Computed values

formula & symmetry & system & method & remark & work function φ [eV] \\
\hline
AlAg₃(112̄0) surface & No. 166 & slab thickness = 7.2 Å & r2SCAN+rVV10 & - & 4.32 \\
Mo2IrNiGe2 & P-4m2 & (001) surface, 6.3 Å film & DFT (PBEsol) & - & 4.26 \\
HfGa2-type Al₂Ti(001) surface & - & slab thickness = 18.1 Å & r2SCAN+rVV10 & - & 4.40 \\
ZnCr₂C(112̄0) surface & No. 166 & slab thickness = 8.4 Å & r2SCAN meta-GGA & - & 4.06 \\
Fe5Sb4 & I4/m & (110) surface, 6.5 Å film & DFT (PBEsol) & - & 4.45 \\
Rh₅Cr(010) surface & No. 65 & slab thickness = 22.4 Å & r2SCAN meta-GGA & - & 4.93 \\
GaNiPtSc(101̄0) surface & No. 186 & slab thickness = 14.4 Å & DFT (PBEsol) & - & 3.98 \\
Fe₅O₈(110) surface & No. 12 & slab thickness = 14.3 Å & HSE06 hybrid DFT & doubtful: the run may have ended in a false, metastable or unconverged electronic or spin state & 5.93 \\
Sc6AsS5 & C2/m & (010) surface, 11.0 Å film & BEEF-vdW & - & 3.23 \\
Sc4RhPd2Ga & R-3m & (10-10) surface, 4.0 Å film & HSE06 hybrid DFT & - & 3.25 \\
Zn₃AuCa & - & (100) slab, thickness ~8 Å, Pt replacing the outermost Au atoms & optB88-vdW & - & 3.46 \\
Co₃Mn₃Si₂(112̄0) surface & No. 160 & slab thickness = 3.9 Å & r2SCAN meta-GGA & - & 4.10 \\
Cu₂YLaSi₂ & - & (112̄0) slab, slab thickness of about 8 Å, surface indexed in the ordered cell & vdW-DF3-opt1 & - & 3.76 \\
BiY₂Te(112̄0) surface & No. 166 & slab thickness = 10.9 Å & r2SCAN+D3(BJ)-ATM+SOC & - & 3.17 \\
Mo₆Ti(100) surface & No. 69 & slab thickness = 7.8 Å & r2SCAN meta-GGA & - & 3.88 \\
RuAl12 & Im-3 & (001) surface, 11.2 Å film & r2SCAN+rVV10 & - & 4.10 \\
WPtAu & P4/nmm & (100) surface, 5.5 Å film & HSEsol & - & 5.07 \\
ZrTe₂(110) surface & No. 12 & slab thickness = 10.7 Å & TM & - & 4.39 \\
Cu₂Ag(110) surface & No. 139 & slab thickness = 7.7 Å & HSE06 hybrid DFT & - & 4.15 \\
HfMgAs₂(101̄0) surface & No. 166 & slab thickness = 4.4 Å & DFT-LDA & - & 4.75 \\
GaPtCoTi(100) surface & No. 119 & slab thickness = 3.9 Å & HSE06 hybrid DFT & - & 4.29 \\
Cu₂ZrSi₂(100) surface & No. 139 & slab thickness = 11.2 Å & DFT-LDA & - & 4.83 \\
Al₂MnGe(001) surface & No. 63 & slab thickness = 7.9 Å & r2SCAN meta-GGA & doubtful & 3.40 \\
Ni₂CoFe(112̄0) surface & No. 164 & slab thickness = 4.9 Å & r2SCAN+rVV10 & - & 4.45 \\